Calculated properties

formula  space group  case  theory  remark  m_e* [m₀]
rock-salt LiCl  Fm-3m  at 3 GPa  GLLB-SC  -  0.47
HfSi2O6  C222  +1.2% shear deformation between [100] and [001]  DFT (PBEsol)  -  0.57
θ-alumina  -  +2% [001] uniaxial strain, lateral dimensions fixed  mBJ  -  0.43
sillimanite (Al2SiO5)  -  (100) biaxial strain, ε = +0.8%  r2SCAN meta-GGA  -  0.42
anatase hafnium oxide  I4_1/amd  -  optB88-vdW  -  0.61
ordered Ga0.25Al0.75N  P-43m  (001) biaxial strain, ε = +0.8%  DFT (PBEsol)  -  0.45
cubic rubidium lead bromide  -  at the lattice parameters of CsPbBr3  GLLB-SC  -  0.25
Zr2PbBaO6  Pmm2  +3% biaxial strain in (001), no Poisson relaxation  r2SCAN meta-GGA  doubtful  0.78
Sr2TiSnO6  Fm-3m  +3% uniaxial strain along [110]  DFT (PBE)  doubtful  2.12
InFe3O6  R3  -  DFT (PBE)  doubtful  3.72
HfZrSnGeO8  Pm  -1.5% uniaxial strain along [001], other dimensions held  DFT (PBEsol)  -  0.39
ordered AlP0.5As0.25Sb0.25  Pmm2  -  DFT-LDA  -  0.27
BaCd2P2  P-3m1  +0.8% biaxial strain in the (0001) plane  DFT (PBEsol)  doubtful  0.06
Sn2SSe  Pmn21  +0.5% uniaxial strain along [001]  vdW-DF-C09  -  0.17
La2LuAl3O9  Cmmm  at 1.5 GPa  r2SCAN meta-GGA  -  0.52
Al2LuYO6  P-3m1  uniaxial [0001] strain of +1.2%  r2SCAN meta-GGA  -  0.40